Calculated properties

substitutional nitrogen (N_O) near the interface in an amorphous Al$_2$O$_3$-on-InGa$_3$Zn$_2$O$_8$ stack, both layers amorphous (0.2 Å from interface 1 in a-InGa$_3$Zn$_2$O$_8$, coordinated by 1 Al, 1 Ga and 1 Zn) was studied in HISS (remark: one site in one model; a nearby site is lower; a lower state of another sort isn't counted; includes a wider rearrangement of the stack; not converged with the cell's size; the same calculation in HSE06 missed its lab check), where its transition level above valence band of amorphous InGa3Zn2O8 (+4/+3) equals 1.86 eV and its transition level above valence band of amorphous InGa3Zn2O8 (+3/+2) equals 2.27 eV.
C on O's site with added H near the interface of amorphous HfO2 on amorphous InGa3Zn2O8 (1.9 Å into the amorphous InGa3Zn2O8 from interface 1) was studied in HSE06 (remark: one site in one model; one charge is only metastable; the passivant doesn't stay bonded at the defect; includes a wider rearrangement of the stack; a lower state of another sort isn't counted; its depth differs with its charge; this method missed its lab check), where its transition level above valence band of amorphous InGa3Zn2O8 (+3/+2) equals 4.48 eV.